Formula & Symmetry & System & observed & Theory & Remark & Result \\
\hline
trigonal AlGaP$_{3}$Tl & P3m1 & - & - & DFT-PBEsol & - & atomic volume 22.3 Å³/atom \\
rhombohedral As$_{3}$MoTaW & R3 & on the lattice of TaWMoP3 & - & r²SCAN+D3(BJ)-ATM & - & DOS near E$_{F}$ (about ±0.2 eV) 0.469 states/eV per atom \\
triclinic CdMg$_{2}$S$_{2}$Se$_{4}$Zn$_{3}$ & P1 & -4.5% biaxial strain in the (100) plane, other dimensions held & - & PBEsol+U & - & theoretical band gap 2.05 eV \\
TiRhAl2 & P-6m2 & on the lattice of TiAgAl2 & - & DFT (LDA) & - & theoretical band gap 0.00 eV \\
monoclinic strontium carbonate & C2/m & - & - & SevenNet-0 (machine-learned potential) & - & ΔE relative to R3m 4.14 meV/atom \\
HfZrO4 & P-4m2 & 1 + 1 superlattice & Hf0.5Zr0.5O2 (alloy): static permittivity 61 (10 nm film, 1 kHz, zero bias, oxygen-deficient (0.1 s ozone dose), mixed orthorhombic/tetragonal, small-signal capacitance) & DFT-r2SCAN & doubtful: two programs disagree under PBEsol & low-frequency dielectric constant 74.8 \\
orthorhombic AgPd$_{2}$Pt$_{5}$ & Amm2 & - & - & PET-OMAD-S (machine-learned potential) & - & K$_{0}$ 225 GPa \\
hexagonal tungsten carbide & - & +0.8% uniaxial strain along [0001] & - & WC & - & DOS near E$_{F}$ (about ±0.2 eV) 0.144 states/eV per atom \\
L12 AlCu3 & Pm-3m & at 3 GPa & - & DFT-HSE06 & - & theoretical band gap 0.00 eV \\
trigonal Cd$_{5}$HgS$_{6}$ & P31m & - & - & DFT-r2SCAN & - & density 5.181 g/cm³; mean nearest-neighbor separation 2.545 Å; lattice parameter a 7.219 Å; length of lattice vector c 6.781 Å; average distance from the S site to its 4 nearest neighbors 2.549 Å \\
tetragonal ordered GaP$_{0.6}$Sb$_{0.4}$ & I-4m2 & - & - & DFT-PBEsol & - & shear modulus (VRH average) 41.19 GPa; E$_{VRH}$ 103.0 GPa; elastic constant C$_{11}$ 132.9 GPa; elastic constant C$_{12}$ 24.14 GPa; elastic constant C$_{13}$ 48.82 GPa \\
TiFeNiAl & F-43m & - & - & PBEsol+SOC & - & total magnetic moment per atom 0.10 μ_B/atom \\
orthorhombic AgAl$_{3}$Ti$_{4}$ & Pmmm & - & - & DFT-r2SCAN & - & λ$_{ep}$ 0.382; conduction-electron mean free path at 300 K 4.190 nm \\
Ti3Ni & P4/mmm & - & - & DFT-HSE06 & - & DOS near E$_{F}$ (about ±0.2 eV) 0.752 states/eV per atom; average v$_{F}$ 2.912 10⁵ m/s \\
orthorhombic scandium digermanide & Cmcm & +2.4% uniaxial strain along [001] & - & LDA (VWN) & - & DOS near E$_{F}$ (about ±0.2 eV) 0.407 states/eV per atom \\
monoclinic Cl$_{2}$Pb$_{2}$SiSr & C2/m & - & - & r²SCAN+SOC & doubtful: it includes the strain energy of another functional's geometry & alloy formation enthalpy from the Immm parent compounds Sr$_{3}$SiCl$_{2}$ and Pb$_{3}$SiCl$_{2}$ -186.3 meV/atom \\